Task: estimate the r²SCAN on r²SCAN+rVV10 geometries result for a surface Hf atom (bonded to 6 O, and to P of the adsorbate; 3.3 Å below the adsorbate-free surface's top heavy atom) beside intact adsorbed PH3 on amorphous HfO2 surface at a coverage of 6.7 OH per nm² (coverage 0.84 per nm²) (remark: one small patch, and a learned potential made the glass).
Answer: atoms-in-molecules (AIM) charge on Hf in the ground state 2.59 e and net Bader charge of the core-ionized hafnium atom, core-hole charge included 2.72 e